Formula	Space group	Case	Method	Result
CdAl3As3Se	R3m, No. 160	carriers: electrons	PBEsol, with HSE06's band energies	percentage of n-type resistivity due to acoustic-phonon scattering, rounded to the nearest 5% 5 %; electron density-of-states effective mass (HSE06) 0.25 m_0
Ge3Te2Se	P3m1, No. 156	temperature: 900, bands: hse06, carriers: electrons, doping: 19	strained cells' levels (r2SCAN, without spin-orbit coupling)	conduction-band deformation potential 3.0 eV
ZrWMo2O8	Cmc21, No. 36	-	HSE	net spin moment 0.00 μB per atom
CoRhSe3	R-3, No. 148	-	r2SCAN+rVV10	cell volume per atom 17.6 Å³ per atom
ScMo2S4Cl3	P312, No. 149	start: r²SCAN	G0W0@r2SCAN	lowest direct QP gap from one-shot GW starting from r2SCAN 2.08 eV; r2SCAN-based G0W0 direct–fundamental gap difference 0.06 eV
CdIn2SnP4	I-42m, No. 121	-	r2SCAN+rVV10	cell volume per atom 25.4 Å³ per atom
Sn2SbTe2	Pmn21	-	r2SCAN+rVV10	cell volume per atom 31.7 Å³ per atom
TiSnO3	R-3c	-	r2SCAN+rVV10	ΔEf -2.43 eV atom⁻¹
YGaAs2	Pmc21	-	r²SCAN	net spin moment 0.00 μB per atom
zincblende silicon carbide	-	carriers: electrons	full matrix elements in PBEsol, on HSE06's bands	electron mobility μe (full matrix elements) 2300 cm²/(V s)
HgGaAsBr2	Fddd, No. 70	-	r2SCAN+rVV10	ΔEf -0.58 eV atom⁻¹
RbBiF4	Ama2, No. 40	-	HSE	computed energy gap 6.31 eV